Crystal, Symmetry, Functional, Result
GePbC2, P3m1, rev-vdW-DF2, density of states within about 0.4 eV of the Fermi level 0.129 states/eV per atom
rhombohedral Cr₃N₂, R3̄c, PBEsol, energy of formation -0.58 eV/atom